According to DFT (LDA), Ti2NiPtGe2 [P-4m2] has a TiPtGe–TiNiGe mixing energy (F-43m endmembers as reference) of 21.23 meV/atom.